CoPt2 [I4/mmm]
functional: LDA
density of states within about 0.2 eV of the Fermi energy: 0.996 states/eV per atom
mean Fermi velocity ⟨vF⟩: 4.200 10⁵ m/s
spin polarization P close to the Fermi level: -36.19 %
largest on-site spin moment: 1.888 Bohr magnetons